Simulation summary

r2SCAN ΔSCF on r2SCAN+rVV10 geometries run on pristine monoclinic ZrO2(-111), surface Zr atom (bonded to 6 O and H; 0.9 Å below the adsorbate-free surface's top heavy atom) beside intact adsorbed SiH2(NEt2)2, coverage = 0.75/nm2 (remark: its lab check passed, but had no case like this; its calibration, in a metal, may not carry over; less sure for a transition metal in a compound) finished: core-level Zr 3d5/2 binding energy (from the vacuum level of the adsorbate-free surface, calibrated to one measured line) = 186.42 eV